First-principles data

r2SCAN run on LaOsGe3 (space group #107) finished: density of states at the Fermi level = 0.38 per eV per atom
r2SCAN run on LiCe2CuO2Te2 (space group P-4m2) finished: Ce-site μ_spin magnitude (incl. SOC) = 0.93 μ_B
r2SCAN run on perovskite strontium hafnium sulfide (space group #62) finished: C44 = 36.7 GPa, C55 = 30.5 GPa, C66 = 51.0 GPa
r2SCAN run on AgZn2Al2 (space group #166) (remark: metallic, and in good metals electrons carry most of the heat) finished: K/μ = 2.47, longitudinal wave velocity = 4.89 km/s, shear sound velocity = 2.51 km/s, Debye-averaged speed of sound = 2.81 km/s, Debye temperature TD = 335 K, minimum phonon thermal conductivity = 0.88 W/(m·K)
r2SCAN+rVV10 run on CuAuTe2 (space group #12) finished: lightness (L*) = 79, colour parameter a* = -2, b* = 12, chroma (C*ab) = 12
GW (G0W0 from r2SCAN) run on alpha-zinc pyrovanadate (space group #15) finished: calculated Eg (direct) = 4.67 eV, renormalisation factor Z at the valence-band maximum = 0.74, quasiparticle weight at the conduction band minimum = 0.73, calculated SOC-corrected band gap = 4.56 eV, calculated lowest direct energy gap with spin–orbit effects = 4.67 eV
r2SCAN run on ErNi4B (space group #191) finished: formation energy = -0.5 eV per atom
r2SCAN run on AmPt (space group #63) finished: V/N = 24 A^3/atom
r2SCAN run on Au8Sn2Ge (space group C2/m), 119Sn Mössbauer spectrum finished: Sn isomer shift relative to CaSnO3 or SnO2 = 2.27 mm/s, quadrupolar splitting for Sn = 0.29 mm/s, electric field gradient Vzz at Sn = -3.50 ×10²¹ V/m², EFG asymmetry (Sn) = 0.12
r2SCAN run on La2AgC2 (space group C2/c) finished: ρλ along the worst axis = 48.5 ×10⁻¹⁶ Ω m²
r2SCAN run on BaNiSbH2 (space group #194) finished: formation energy = -0.6 eV per atom
r2SCAN run on VRh3 (space group Pmmn) finished: ρλ along the worst axis = 13.2 ×10⁻¹⁶ Ω m²
r2SCAN run on NaGa(TeO3)2 (space group #61) finished: Ga quadrupolar coupling magnitude = 15.6 MHz, highest ν_NQR(Ga) = 8.26 MHz
r2SCAN run on Mo2Ga2Al7 (space group #12) finished: reflectance at a wavelength of 450 nm = 50 %, reflectance at a wavelength of 550 nm = 51 %, reflectance at a wavelength of 633 nm = 48 %, reflectance at a wavelength of 650 nm = 49 %
r2SCAN+rVV10 run on La2GaP (space group #63) finished: 400–700 nm absorption cross section per volume of a sphere in water in the small-particle limit = 15 μm²/μm³, 700–1350 nm absorption cross section per volume of a sphere in water in the small-particle limit = 6.6 μm²/μm³
r2SCAN run on Au5Al2Bi (space group Immm) (remark: elastically unstable) finished: calculated density = 13.2 g/cc